First-principles data

formula & method & remark & E_form using CH4 gas and H2 gas as references [eV] \\
\hline
CC(C)CHCHCC adsorbed on the Ru (10-15) facet & RPBE//rev-vdW-DF2 & the same calculation in rev-vdW-DF2 missed its lab check & 9.56 \\